LAK ΔSCF on r²SCAN geometries predicts that amorphous In-Ga-Zn-O (In:Ga:Zn = 10:1:1) (sample 5, generated by quenching, no defect introduced) (remark: such values missed their lab check; a learned potential made the glass) has a change in the mean O 1s − In 3d binding energy difference relative to crystalline In2O3 of -0.12 eV, a shift in the mean binding-energy separation (O 1s minus Ga 2p) with respect to crystalline β-Ga2O3 of -0.50 eV and a change in the mean O 1s − Zn 2p binding energy difference relative to crystalline ZnO of -0.45 eV. r²SCAN ΔSCF gives a-InZnO (In:Zn = 1:2) (sample 5, generated by quenching, no defect introduced) (remark: such values missed their lab check; a learned potential made the glass) a change in the mean O 1s − In 3d binding energy difference relative to crystalline In2O3 of -0.01 eV and a change in the mean O 1s − Zn 2p binding energy difference relative to crystalline ZnO of -0.55 eV. LAK ΔSCF on r²SCAN geometries gives a-InGaO (In:Ga = 1:2) (free of defects) (remark: such values missed their lab check; a learned potential made the glass) a change in the mean O 1s − In 3d binding-energy difference relative to crystalline In2O3, highest of 8 quenched samples of 0.33 eV and a between-sample variability (1 s.d.) of the shift in the mean O 1s binding energy referenced to In 3d, for 8 quenched samples of 0.08 eV. r²SCAN ΔSCF gives amorphous In-Ga-Zn oxide (In:Ga:Zn = 1:4:1) (defect-free, quenched sample 3) (remark: such values missed their lab check; a learned potential made the glass) a change in the mean O 1s − In 3d binding energy difference relative to crystalline In2O3 of 0.21 eV, a shift in the mean binding-energy separation (O 1s minus Ga 2p) with respect to crystalline β-Ga2O3 of -0.13 eV and a change in the mean O 1s − Zn 2p binding energy difference relative to crystalline ZnO of -0.22 eV. r²SCAN ΔSCF gives amorphous In-Ga-Zn oxide (In:Ga:Zn = 2:1:3) (defect-free, quenched sample 3) (remark: such values missed their lab check; a learned potential made the glass) a change in the mean O 1s − In 3d binding energy difference relative to crystalline In2O3 of 0.12 eV, a shift in the mean binding-energy separation (O 1s minus Ga 2p) with respect to crystalline β-Ga2O3 of -0.28 eV and a change in the mean O 1s − Zn 2p binding energy difference relative to crystalline ZnO of -0.35 eV. HSE06 ΔSCF on r²SCAN geometries gives a-InZnO (In:Zn = 2:1) (free of defects) (remark: such values missed their lab check; a learned potential made the glass) an ensemble-mean change over 8 quenched samples in the average O 1s minus In 3d binding-energy separation relative to crystalline In2O3 of -0.13 eV, a lowest shift among 8 quenched samples in the mean O 1s minus In 3d binding-energy difference, referenced to crystalline In2O3 of -0.18 eV, a change in the mean O 1s − In 3d binding-energy difference relative to crystalline In2O3, highest of 8 quenched samples of -0.10 eV, a between-sample variability (1 s.d.) of the shift in the mean O 1s binding energy referenced to In 3d, for 8 quenched samples of 0.03 eV, an ensemble-mean change over 8 quenched samples in the average O 1s minus Zn 2p binding-energy separation relative to crystalline ZnO of -0.47 eV and a lowest shift among 8 quenched samples in the mean O 1s minus Zn 2p binding-energy difference, referenced to crystalline ZnO of -0.57 eV.